First-principles data

At the DFT-PBEsol level, BaPt4Cd (F-43m) (+1% biaxial strain in the (001) plane) shows a density of states within about 0.2 eV of the Fermi energy of 0.747 states/eV per atom, a strain energy Es of 2.175 meV atom⁻¹ and an average of the two in-plane principal stresses (tension taken as positive) of 1.785 GPa.
According to HSE12s, orthorhombic Ba2Cu2In (Immm, #71) (remark: doubtful: this method may have relaxed the cell to another structure than the given one) has a density of states within about 0.2 eV of the Fermi energy of 0.609 states/eV per atom.
At the SOGGA11 level, tetragonal Mo3W2Ru (P4/mmm, #123) (with the lattice vectors of Ta3W2Ru) shows a density of states within about 0.2 eV of the Fermi energy of 1.047 states/eV per atom.
At the DFT (r2SCAN) level, Sr2GaSn (Amm2) shows a density of states within about 0.2 eV of the Fermi energy of 0.347 states/eV per atom, a Fermi-surface average of vF of 3.925 10⁵ m/s, an intraband plasma frequency ωp (isotropic average) of 2.156 eV and a direction-averaged ρλ of 46.74 10⁻¹⁶ Ω m².
According to WC, AgSbTe (C2/m) has a density of states within about 0.2 eV of the Fermi energy of 0.245 states/eV per atom.
According to mBEEF, cubic Sr3ZnN (Pm-3m, #221) has a density of states within about 0.2 eV of the Fermi energy of 0.684 states/eV per atom.
At the DFT (LDA) level, orthorhombic TiV2Sn (Ama2, #40) (with the lattice vectors of TiNb2Sn) shows a density of states within about 0.2 eV of the Fermi energy of 1.928 states/eV per atom, a degree of spin polarisation around EF of -12.52 % and a largest on-site spin moment of 0.528 μ_B.
At the TPSS level, PtAg (P-6m2) shows a density of states within about 0.2 eV of the Fermi energy of 0.411 states/eV per atom and a Fermi-surface average of vF of 8.532 10⁵ m/s.
According to DFT (LDA), monoclinic Nb4C2SeSTe2 (Cm, #8) (ε_biax = +1.5% in the (100) plane, all other strains zero) has a density of states within about 0.2 eV of the Fermi energy of 0.195 states/eV per atom.
At the hybrid DFT (HSE06) level, La3GaO (Pm-3m) shows a density of states within about 0.2 eV of the Fermi energy of 0.391 states/eV per atom, a VRH shear modulus G of 42.27 GPa, a Hill Young's modulus EH of 106.2 GPa, a C11 of 139.1 GPa, a C12 of 39.46 GPa and a C44 of 37.89 GPa.
According to SCAN, rhombohedral Ga2Se2Te (R-3m, #166) (ε_biax = +1% in the (0001) plane, all other strains zero) has a density of states within about 0.2 eV of the Fermi energy of 0.276 states/eV per atom.
At the DFT-PBEsol level, trigonal Y2Pt3AuAl2 (P3m1, #156) (with the lattice vectors of Y2Pt3NiAl2) shows a density of states within about 0.2 eV of the Fermi energy of 0.512 states/eV per atom.
At the DFT-PBEsol level, orthorhombic TiWN2 (Pmmn, #59) shows a density of states within about 0.2 eV of the Fermi energy of 0.192 states/eV per atom.
At the AM05 level, rhombohedral La2Ge2Te (R-3m, #166) shows a density of states within about 0.2 eV of the Fermi energy of 0.416 states/eV per atom.
According to DFT (r2SCAN), tetragonal TaTiN (P4/nmm, #129) has a density of states within about 0.2 eV of the Fermi energy of 0.785 states/eV per atom.
According to hybrid DFT (HSE06), Ni5ZnAl2 (Cmmm) has a density of states within about 0.2 eV of the Fermi energy of 0.186 states/eV per atom.
According to DFT (LDA), tetragonal CrFe2Ni (P4/mmm, #123) (under 2.5 GPa) (remark: doubtful) has a density of states within about 0.2 eV of the Fermi energy of 0.674 states/eV per atom, a Fermi-surface average of vF of 2.663 10⁵ m/s, a degree of spin polarisation around EF of -69.47 % and a largest on-site spin moment of 1.946 μ_B.
According to HSEsol, trigonal Ga4N3P (P3m1, #156) has a density of states within about 0.2 eV of the Fermi energy of 0.039 states/eV per atom.
According to MS0, Ti2MoAlN2 (Imm2) has a density of states within about 0.2 eV of the Fermi energy of 0.626 states/eV per atom.
At the hybrid DFT (HSE06) level, hexagonal ZrCuIn (P6_3mc, #186) shows a density of states within about 0.2 eV of the Fermi energy of 0.208 states/eV per atom, a VRH shear modulus G of 66.55 GPa, a Hill Young's modulus EH of 165.3 GPa, a C11 of 197.0 GPa, a C12 of 78.09 GPa and a C13 of 64.08 GPa.
At the DFT (LDA) level, tetragonal LaScAs (P4/nmm, #129) (with the lattice vectors of SrScAs) shows a density of states within about 0.2 eV of the Fermi energy of 1.389 states/eV per atom.
At the DFT-PBEsol level, rhombohedral Ca2AuB (R3m, #160) shows a density of states within about 0.2 eV of the Fermi energy of 0.715 states/eV per atom, a Fermi-surface average of vF of 3.663 10⁵ m/s, a VRH shear modulus G of 11.45 GPa, a Hill Young's modulus EH of 30.35 GPa, a C11 of 55.21 GPa and a C12 of 15.95 GPa.
According to AM05, tetragonal Zr2AgAl (P4/mmm, #123) (+1.5% uniaxial deformation along [110]) (remark: doubtful: the average over energy may be far from the value at the Fermi level itself, and can even change the other way) has a density of states within about 0.2 eV of the Fermi energy of 0.794 states/eV per atom.
According to PBEsol+SOC, trigonal TaNbSiC3 (P3m1, #156) (with the lattice vectors of TaCrSiC3) has a density of states within about 0.2 eV of the Fermi energy of 0.434 states/eV per atom.